Within DFT-r2SCAN, B4 Ho1 Ru1 (#55) is found to have an EFG tensor eigenvalue V_zz for Ru of 5.22 ×10²¹ V/m², a Ru quadrupolar asymmetry parameter η_Q of 0.47, an absolute value of the nuclear quadrupole coupling constant of ruthenium of 58.0 MHz and a highest nuclear quadrupole resonance frequency of ruthenium of 16.7 MHz.
La5 Pt1 Te4 (#139) was studied in r2SCAN+rVV10, where its ε_1 at 633 nm equals 2.9 and its ε″(633 nm) equals 3.8.
Within r2SCAN shifted to the HSE06 gap, K5PuO6 (C2/m) is found to have an index of refraction at 16° to the a-axis for a wavelength of 589 nm of 1.92, a n_b(589 nm) of 1.93 and a n(589 nm) at 37° from c of 1.95.
Within DFT-r2SCAN, Ag1 F6 Na2 Y1 (#14) is found to have a ΔH_f of -3.14 eV/atom.